First-principles data

half-Heusler MgPtSn | HSE12 | softest optical mode frequency at q = 0 (negative if unstable): 143.1 cm⁻¹
Ag1 Al2 Na1 S4 (I-4, tetragonal), (001)-plane biaxial strain: -1% | HISS | softest optical mode frequency at q = 0 (negative if unstable): 64.66 cm⁻¹
Cd3 Mg1 S6 Zn2 (P3m1, trigonal) | r²SCAN | softest optical mode frequency at q = 0 (negative if unstable): 29.33 cm⁻¹ | isotropic average of the lattice thermal conductivity tensor at 300 K: 7.058 W/m-K | 300 K lattice thermal conductivity (LTC) transverse to the c axis: 8.317 W/m-K | average κL at 300 K (isotopically pure): 7.311 W/m-K
CdHgSeTe (I212121) | PET-MAD-S 1.6+D3(BJ) (machine-learned potential) | softest optical mode frequency at q = 0 (negative if unstable): 21.27 cm⁻¹
Cl2 Li1 Tl1 (Cmcm, orthorhombic), (010)-plane biaxial strain: -1.5% | PBEsol | softest optical mode frequency at q = 0 (negative if unstable): -26.75 cm⁻¹ | ε∞ (isotropic average): 3.847 | n∞ (orientational average): 1.961
InS (Fmm2) | r2SCAN+D3(BJ) | softest optical mode frequency at q = 0 (negative if unstable): 42.61 cm⁻¹
Co1 Ru1 Ta1 (P6_3/mmc, hexagonal), uniaxial ε_[0001] = +3%, ε⊥ = 0 | MACE-MPA-0 (machine-learned potential) | softest optical mode frequency at q = 0 (negative if unstable): 76.01 cm⁻¹
Nb1 Ru2 Ti1 (P4/mmm, tetragonal), +1.2% [100]/[001] shear strain | PBEsol | softest optical mode frequency at q = 0 (negative if unstable): 113.0 cm⁻¹
GaAl2As3 (P3m1) | r²SCAN | softest optical mode frequency at q = 0 (negative if unstable): 66.51 cm⁻¹ | isotropic average of the lattice thermal conductivity tensor at 300 K: 46.95 W/m-K | 300 K lattice thermal conductivity (LTC) transverse to the c axis: 51.10 W/m-K | lattice thermal conductivity κL along c at 300 K: 38.65 W/m-K | average κL at 300 K (isotopically pure): 47.58 W/m-K
B1 Hg2 Li1 Se4 (I-4, tetragonal) | PBEsol | softest optical mode frequency at q = 0 (negative if unstable): 28.05 cm⁻¹
Ti6HfNb2In3 (Cmmm) | PET-OMat-S (machine-learned potential) | softest optical mode frequency at q = 0 (negative if unstable): 48.82 cm⁻¹
In2PSb (P3m1) | r²SCAN | softest optical mode frequency at q = 0 (negative if unstable): 29.13 cm⁻¹